Calculated properties

formula	case	functional	remark	result
gaseous Mo(EtCp)(CO)	name: carbonyl(ethylcyclopentadienyl)molybdenum	r²SCAN-D4//ωB97X-D3(BJ)	-	electronic energy of the sextet relative to the doublet 0.06 eV; ΔE_el(doublet → quartet) 0.30 eV
gaseous MnCl(CO)5⁺	doublet, cation of: pentacarbonylchloromanganese	r²SCAN-D4//ωB97X-D3(BJ)	a ground state's spin is unsure	electronic energy of the sextet relative to the doublet 1.46 eV
gaseous Mo(C2H4)(CO)⁻	doublet, anion of: carbonyl(ethylene)molybdenum	B2GP-PLYP-D3(BJ)//ωB97X-D3(BJ)	a ground state's spin is unsure	electronic energy of the sextet relative to the doublet 0.46 eV; ΔE_el(doublet → quartet) 0.47 eV
gaseous WCp(NO)⁺	doublet, cation of: (cyclopentadienyl)(nitrosyl)tungsten	PBE0-D3(BJ)//ωB97X-D3(BJ)	-	electronic energy of the sextet relative to the doublet 0.44 eV; ΔE_el(doublet → quartet) 0.54 eV